Formula, System, Theory, Remark, Result
amorphous In-Ga-Zn-O (In:Ga:Zn = 1:1:4), "O atom (bonded to 2 In and 2 Zn; 3.58 Å from the defect) at interstitial H (charge -1; as a hydroxyl; nearest metals Ga at 2.4 Å, Zn at 2.5 Å, Zn at 2.6 Å, Ga at 2.8 Å and Ga at 3.0 Å)", LAK on r²SCAN geometries, "such values missed their lab check; a learned potential made the glass; it may ionize in a larger cell; metals trap two of the electrons, and in HSE06 such forms are almost never as stable as charge +1", ¹⁷O NMR quadrupolar coupling parameter C_Q -2.59 MHz
amorphous In-Ga-Zn oxide (In:Ga:Zn = 2:1:1), "O atom (bonded to 3 In; 3.87 Å from the defect) at interstitial H (charge -1; as H on metal; nearest metals Ga at 1.6 Å, Zn at 2.4 Å, In at 2.7 Å, In at 3.3 Å and In at 3.3 Å)", r²SCAN, "not checked against measurements; a learned potential made the glass; usually not the lowest form at this charge; without the cell's charged background, about 0.2 eV higher per unit of positive charge; with the core hole its sign may differ", "O 1s binding energy shift in the initial-state approximation, relative to the O mean in the pristine film -0.47 eV; initial-state ΔBE(O 1s) vs. the same atom without the defect -0.03 eV"
CH3C(CH3)N* → CH3C(CH2)N* + H* on Mo(321), -, RPBE//rev-vdW-DF2, -, reaction barrier measured from the adsorbed reactant 0.44 eV
F on O's site in amorphous In-Zn oxide (In:Zn = 1:1), "at an O site originally bonded to Zn at 1.93 Å, Zn at 1.95 Å, In at 2.05 Å, Zn at 2.18 Å, Fermi level at the conduction band minimum, against ½F2 and ½O2", HISS, a learned potential made the glass; not checked against measurements; one site in one model; includes a lasting rearrangement of the glass, E^f (q = -1) 3.35 eV
reactant complex of the gas-phase protolysis Ru(EtCp)(dmpd) + HCOOH → Ru(EtCp)(HCOO) + Hdmpd, "singlet; Hdmpd: 2,4-dimethyl-1,3-pentadiene, dmpd: 2,4-dimethylpentadienyl", ωB97X-D3(BJ), -, Ru–C distance (bond broken in the reaction) 2.14 Å; Mayer bond order (MBO) of the Ru–C bond cleaved during the reaction 2.97; H–O distance (bond broken in the reaction) 0.99 Å; Mayer bond order (MBO) of the H–O bond cleaved during the reaction 0.85; ruthenium–oxygen distance for the bond that the reaction forms 3.49 Å; Mayer bond order for the ruthenium–oxygen bond established in the course of the reaction 0.00
atomic O adsorbed on amorphous SiO2 with 4.1 Si-CH3 per nm², "coverage 0.69 per nm², reacted: CH3O (with CH3 from the surface, on Si)", r²SCAN+rVV10, "not checked against measurements; one small patch, and a learned potential made the glass; other products may be lower", reactive adsorption energy E_ads vs. gas-phase adsorbate (more negative = stronger binding) -5.38 eV
glassy InGaZnO4, "H atom (of a hydroxyl; nearest O at 1.013 and 1.51 Å; its O has Ga at 1.89 Å (which has 5 O), In at 2.08 Å (5 O)) at interstitial H (charge +1; as a hydroxyl; nearest metals Ga at 2.5 Å, In at 2.6 Å, In at 2.7 Å, In at 2.9 Å and Ga at 2.9 Å)", HSE06 on r²SCAN geometries, "such values missed their lab check, which had only other elements; a learned potential made the glass; includes a lasting rearrangement of the glass", ²H quadrupole coupling constant C_Q 0.160 MHz; EFG asymmetry parameter η 0.07
"SiMe3(OH) adsorbed on Ir(111), with a quarter layer of O in fcc hollows (2×2)", "coverage 0.98 per nm², intact", rev-vdW-DF2, not checked against measurements, binding energy to the surface (negative if bound) -1.01 eV
t-HfO2, Br_O defect, r²SCAN, this charge state isn't settled, minimum Br–O interatomic distance in charge state +3 1.87 Å; displacement of Br from the lattice site in charge state +3 0.37 Å; minimum Br–Hf interatomic distance in charge state +1 2.52 Å; displacement of Br from the lattice site in charge state +1 0.43 Å; minimum Br–Hf interatomic distance in charge state 0 2.53 Å; displacement of Br from the lattice site in charge state 0 0.45 Å
SiOC(CF3)(CHC(CF3)(O)) on the (111) surface of copper, -, r²SCAN+rVV10//rev-vdW-DF2, "the same calculation in rev-vdW-DF2 missed its lab check; some starts fell apart, so it may be short-lived", "E_form relative to H2O, CH4, SiH4, HF and H2 gases 9.58 eV"
amorphous Al2O3 surface at a coverage of 7.2 OH per nm², "C atom (bonded to N and 3 C) of intact adsorbed tBuNH2, adsorption density 0.90 nm⁻²", r²SCAN+rVV10, "one small patch, and a learned potential made the glass; the surface is metastable, as it has a lower form", C-N bond distance 1.50 Å; smallest bonded C–C distance 1.52 Å; largest bond length d(C–C) 1.53 Å; height above the topmost non-hydrogen atom of the adsorbate-free surface 1.0 Å
*CH3CH(CH3)NH2 → *CH3CH(CH3)NH + *H on theta-CuAl2(001) (Al-terminated), -, harmonic transition-state theory on optB88-vdW//rev-vdW-DF2, the same calculation in rev-vdW-DF2 missed its lab check on barriers, "200 °C forward rate constant, log10(k/s⁻¹) 6.0; 300 °C forward rate constant, log10(k/s⁻¹) 7.3; 400 °C forward rate constant, log10(k/s⁻¹) 8.2; log10 of the backward rate constant in site⁻¹ s⁻¹ at 300 °C and unit coverages 2.0; log10 of the reactive sticking probability at 300 °C -0.2"
otherwise Br-passivated Si(001)-2×1 surface, "reaction SiH2Cl2(g) → SiH2Cl* + Cl* (dissociative adsorption) at the two atoms of one dimer (bare Si and bare Si), cell cross-section 2.36 nm² parallel to the surface", rev-vdW-DF2//r²SCAN+rVV10, r2SCAN+rVV10 missed its lab check on barriers, "barrier height referenced to the adsorbed state 0.18 eV; transition state energy with respect to the isolated reactants -0.46 eV; Ea,rev 1.52 eV; Ea,overall (largest energy increase from any state to a later one) 0.18 eV"
beta-Si3N4, "As_N defect, charge -1, spin 1/2, on the N site with 3 Si at a mean 1.74 Å, about C1 symmetry, nucleus: Si with 4 N at 1.70 to 1.73 Å, 4.75 Å from the atom with the most spin", PBEsol on HSE06 geometries, this charge is never the stable one; the isotropic part lacks core polarization, ²⁹Si isotropic hyperfine coupling constant -83.4 MHz; ²⁹Si anisotropic HFCC A_aniso (A∥ = A_iso + 2A_aniso) -3.37 MHz
C2H6(a) → C2H5(a) + H(a) on Al3Sc(111)-Al/Sc, -, optB88-vdW//rev-vdW-DF2, not checked against measurements, ΔE_rxn (species adsorbed separately) 0.12 eV
tetragonal (P42/nmc) phase of ZrO2 with cation-site Sc on 12.5% of cation sites and anion-site F on 6.25% of anion sites, "0 GPa, Zr28Sc4O60F4 quasirandom supercell, single configuration", HSE06 on r²SCAN+rVV10 geometries, the same calculation in r2SCAN+rVV10 missed its lab check, energy relative to the polar o-phase (Pca2_1) 36.9 meV per formula unit
clean NiAl(110) slab, "surface Ni atom (bonded to 6 Al and 4 Ni, and to C of the adsorbate; 0.1 Å above the adsorbate-free surface's top heavy atom) beside intact adsorbed CF2, adsorption density 1.08 nm⁻²", r²SCAN+rVV10, "at best metastable, as a reacted form is lower", shortest Ni–Al bond length 2.51 Å; length of the longest nickel–aluminum bond 2.57 Å; smallest bonded Ni–Ni distance 2.93 Å; largest bond length d(Ni–Ni) 2.96 Å; r(Ni_surf–C_ads) 1.79 Å
Si28B24N54C8H10 model of amorphous SiBCN with 8 at.% hydrogen, "one Ar atom, at the bottleneck of one simulation cell, in a ring of 8 Si, 3 B and 11 N atoms, centered 1.98 Å from the nearest atom of the unperturbed glass, shortest contact Ar–H 2.27 Å", r²SCAN on r²SCAN+rVV10 geometries, not checked against measurements; the glass is a bond-switching model; counted from a lower form of the glass, "percolation barrier for diffusion through the glass, measured from the deepest site 1.78 eV"
surface obtained from bare rutile TiO2(110) by removing 0.9 O per nm² and incorporating 2 Br for every O lost, "reaction O(surface) + Br2(g) → 2 Br(surface) + 1/2 O2(g), simulation cell with a 1.15 nm² cross-section parallel to the surface", r²SCAN+rVV10, "not checked against measurements; a rebuilt layer, which a real surface needn't reach; sensitive to the slab's thickness", mean reaction energy between zero coverage and this coverage 0.09 eV
amorphous In-Ga-Zn-O (In:Ga:Zn = 2:2:1), "O atom (bonded to 1 In, 2 Ga and 1 Zn; to 1 In and 2 Zn without the defect; 2.57 Å from the defect) at interstitial H (charge -1; as H on metal; nearest metals Zn at 1.6 Å, In at 2.0 Å, In at 3.3 Å, Ga at 3.4 Å and In at 3.6 Å)", r²SCAN, such values missed their lab check; a learned potential made the glass; usually not the lowest form at this charge; includes a lasting rearrangement of the glass, ¹⁷O NMR quadrupolar coupling parameter C_Q -3.04 MHz; EFG asymmetry parameter η 0.85
hcp Ru(0001) / N-terminated rocksalt TiN(111) (7 atomic planes) / hcp Ru(0001), "bottom-up layer order, 9:7:9 surface meshes in the common cell, largest strain 1.6%, in-plane misorientation of close-packed rows 19° between layers 1 and 2 and 19° between layers 2 and 3", r²SCAN, an idealized interface, "upper-interface interlayer spacing, TiN–Ru 1.77 Å; minimum N–Ru separation across the TiN/upper Ru interface 2.00 Å; minimum Ti–Ru separation across the TiN/upper Ru interface 2.83 Å"
cubic Y2O3, "H_i defect, charge -1, C3 symmetry, local vibrational mode: the highest of 2, 2-fold degenerate", r²SCAN, -, harmonic frequency 1135 cm-1; wavenumber ν̃ in the harmonic approximation from the smaller displacement set of the XC functional comparison 1137 cm-1; harmonic frequency with the defect's H replaced by D 815 cm-1
Br/Au(100) with 5.9 Br atoms nm⁻² adsorbed on the originally clean surface, simulation cell with a 1.34 nm² cross-section parallel to the surface, r²SCAN+rVV10, -, "Q_Bader (mean, before modification) of surface Au that ends up bonded to 1 added Br -0.05 e; avg. Bader partial charge, surface Au carrying 1 added Br, after modification 0.11 e; average backbond length to Au before the modification for surface Au bound to 1 of the added Br (intact backbonds only) 2.891 Å; ⟨d(Au–Au)⟩ of the intact back bonds after modification for surface Au bonded to 1 of the added Br atoms 2.896 Å"
glassy Ga2O3, "O atom (bonded to 3 Ga; 3.03 Å from the defect) at interstitial H (charge +1; as a hydroxyl; nearest metals Ga at 2.4 Å, Ga at 2.5 Å, Ga at 2.5 Å, Ga at 2.7 Å and Ga at 2.8 Å)", r²SCAN, such values missed their lab check; a learned potential made the glass, ¹⁷O NMR quadrupolar coupling parameter C_Q 5.65 MHz; EFG asymmetry parameter η 0.24